Simulation summary

Compound & Space group & System & Functional & Energy relative to the unstrained cell [meV/atom] & Mean in-plane stress, positive in tension [GPa] \\
\hline
Ba2MgIn3 & Cm & -1.5% biaxial strain in the (001) plane & SevenNet-l3i5 (machine-learned potential) & 2.374 & -0.759 \\